Q: What does r2SCAN give for Ba4Sc3O10 (space group I4/mmm, tetragonal)?
A: The atomic volume is 15.4 Å^3/atom.

Q: What does r²SCAN+U give for DyCrTeO6 (space group P-31c)?
A: The atomic volume is 12.2 Å^3/atom.

Q: What does r²SCAN+U give for FeScTaO5 (space group Cmc2_1, orthorhombic)?
A: The atomic volume is 12.9 Å^3/atom.

Q: What does r2SCAN give for Ga2SiO5 (space group P21/m)?
A: The atomic volume is 10.5 Å^3/atom.